First-principles data

compound, system, functional, remark, (0/-1) charge transition level above the VBM of 4H-SiC [eV], 0/-1 defect level measured down from the conduction-band bottom of 4H-SiC [eV], (0/-1) charge transition level above the a-SiO2 VBM [eV], CTL (0/-1) depth below the a-SiO2 CBM [eV]
carbon interstitial (C_i) in the vicinity of the SiO2–4H-SiC(1-100) interface, "host: amorphous SiO2, depth from interface 1: 5.7 Å, coordination at charge +2: 1 O + 1 Si, at charge -2: 1 O + 2 Si", DFT-HSE06, one site in one model; one charge is only metastable; includes a wider rearrangement of the stack; this method missed its lab check, 3.50, -0.36, 5.80, 1.68